amorphous HfO2 with 6.7 OH per nm², reaction O-H* + Hf(NMe2)4 → O-Hf(NMe2)3* + HNMe2 (Hf(NMe2)4 = tetrakis(dimethylamido)hafnium) at a full inhibitor layer of benzotriazole (bound by benzotriazole + OH* → C6H4N3* + H2O; 4.2 per nm²), 1.19 nm² cell | r2SCAN+rVV10 (remark: a surface atom is drawn up, over an unknown barrier; an unconfirmed saddle; one patch of a glass that a learned potential made) | Bader charge of the reacting O atom at the transition state: -1.34 e | Bader charge of the reacting H atom at the transition state: 0.54 e | Bader charge of the reacting Hf atom at the transition state: 2.48 e | Bader charge of the reacting N atom at the transition state: -1.25 e